* V4O9(OH) (Aem2): HSE06 largest local moment 0.65 Bohr magnetons, volume magnetization μ0M 0.00 T, energetic preference for ferromagnetism over the lowest-lying alternative ordering -7 meV per magnetic atom
* rhombohedral FeV(BO3)2 (R-3, #148): HSE06 largest local moment 4.10 Bohr magnetons, volume magnetization μ0M 0.39 T, energetic preference for ferromagnetism over the lowest-lying alternative ordering -53 meV per magnetic atom